Simulation summary

formula; case; functional; remark; adsorption energy of the reacted state relative to the gas-phase molecule (negative if exothermic) [eV]
SiH2Cl2 on the 0.25 ML fcc-O (2×2) precovered Pt(111) surface; coverage 0.94 per nm², reacted: split into SiCl2 (on O and Pt), H (on Pt) and OH (with O from the surface, unbound), 2 Si-H bonds opened; vdW-DF2; "not checked against measurements; other products may be lower"; -2.71
SiH2Cl2 adsorbed on bare anatase TiO2(001); coverage 0.78 per nm², reacted: split into SiH2Cl (on O and Ti) and Cl (on Ti), 1 Si-Cl bond opened; HSE06-D3//r2SCAN+rVV10; "not checked against measurements; the real surface's reconstruction is left out; the surface is metastable, as it has a lower form; other products may be lower"; -2.90
HBr adsorbed on hydroxylated α-Al2O3(0001), with 5.1 terminal OH and 5.1 bridging OH per nm²; coverage 0.73 per nm², reacted: split into Br (on Al) and H (on O), 1 Br-H bond opened; r2SCAN+rVV10; "not checked against measurements; other products may be lower"; -1.22
SiH3(NMe2) adsorbed on bare tetragonal W2N(001), of the β-Mo2N type; coverage 0.68 per nm², reacted: split into SiC2H6N (on W) and 3 × H (on W), 3 Si-H bonds opened; r2SCAN+rVV10; "this method missed its lab check; the surface is metastable, as it has a lower form; other products may be lower"; -4.39
BCl3 adsorbed on bare Ge(111), with adatoms and rest atoms (2×2); coverage 0.60 per nm², reacted: split into BCl2 (on Ge) and Cl (on Ge), 1 B-Cl bond opened; r2SCAN+rVV10; "this method missed its lab check; other products may be lower"; -1.12
WCl6 adsorption on OH- and H-covered Si(100)-2×1, one OH and one H per dimer, all OH on the same side of the row; coverage 0.85 per nm², reacted: WHCl6 (with H from the surface, on Si); RPBE-D3//r2SCAN+rVV10; "not checked against measurements; the surface is metastable, as it has a lower form; other products may be lower"; -0.69
SOCl2 on clean monoclinic HfO2(-111); coverage 0.76 per nm², reacted: split into SOCl (on Hf and O) and Cl (on Hf), 1 S-Cl bond opened; RPBE-D3//r2SCAN+rVV10; "not checked against measurements; other products may be lower"; -2.20
SiH2Cl2(ads) on clean Re(0001); coverage 0.95 per nm², reacted: split into SiH2Cl (on Re) and Cl (on Re), 1 Si-Cl bond opened; vdW-DF2; "the same calculation in r2SCAN+rVV10 missed its lab check; other products may be lower"; -1.37
O3 adsorbed on a clean 4H-SiC (11-20) slab; coverage 0.93 per nm², reacted: split into 3 × O (on Si), 2 O-O bonds opened; rev-vdW-DF2//r2SCAN+rVV10; "the same calculation in r2SCAN+rVV10 missed its lab check; other products may be lower"; -9.63
SiHMe3 adsorbed on bare Cu2O(111); coverage 0.81 per nm², reacted: split into SiC3H9 (on O) and OH (with O from the surface, unbound), 1 Si-H bond opened; HSE06-D3//r2SCAN+rVV10; "not checked against measurements; other products may be lower"; -2.43
adsorbed NH2 on β-Si3N4(0001) terminated with 6.0 Cl plus 6.0 NH per nm²; coverage 0.67 per nm², reacted: its N on 1 Si, Cl came loose from the slab, and in the surface 1 Si-Cl bond opened; ωB97M-V//r2SCAN+rVV10; "not checked against measurements; other products may be lower"; -0.74
acetic acid adsorbed on fluorinated wurtzite ZnO(0001), with 5.6 bridging F per nm²; coverage 0.92 per nm², reacted: split into C2H3O2 (on Zn) and H (on F), 1 O-H bond opened; ωB97M-V//r2SCAN+rVV10; "not checked against measurements; the slab has an unscreened polarization field; other products may be lower"; -1.71